Calculated properties

We ran r²SCAN on Cs3MgInSn3 (P2_1/m, No. 11) and found that its ΔEf is -0.33 eV per atom.

We ran r2SCAN+rVV10 on NiIn2Sb3 (I4cm) and found that its computed energy gap is 0.00 eV.

When LiYS2 (I-42d) is calculated with r²SCAN, the ΔEf is -1.89 eV per atom.

When the (331) TiPd2Zn surface (Fm-3m, No. 225) is calculated with GGA-PBEsol (remark: perhaps lowered by a distortion), the surface energy σ is 1.81 J/m².